Calculated properties

compound; symmetry; system; theory; result
BN; #216; -; r2SCAN; hole effective mass (harmonic mean over directions) 0.503 m_0
defect chalcopyrite HgGa₂Se₄; #82; -3% biaxial strain parallel to (110); WC; hole effective mass (harmonic mean over directions) 0.229 m_0
Sc₂AlGaN₄; #47; -; PBEsol; "hole effective mass (harmonic mean over directions) 0.278 m_0; polycrystalline shear modulus in the Voigt-Reuss-Hill approximation 155.4 GPa; VRH-averaged elastic modulus E 376.7 GPa; polycrystalline Poisson's ratio ν (Hill average) 0.212; aggregate compressional wave velocity VP 9.281 km s⁻¹"
SbNbC₂; #186; external pressure of 1 GPa; r²SCAN+D3(BJ); hole effective mass (harmonic mean over directions) 0.482 m_0